Calculated properties

Calculations on the TS2 structure on the Zn–S cleavage pathway of Zn(OH)(H2O)2-SH (a molecular model of ZnS) reacting with H3PO4 in water (3 further explicit waters, etchant at 1 mol/L, a path on which the metal first binds the new group; at this point: Zn-S breaks) with B3LYP-D4/C-PCM yield a Zn-S distance (bond to the leaving group) of 3.220 Å and a magnitude of the imaginary frequency of 106 cm-1.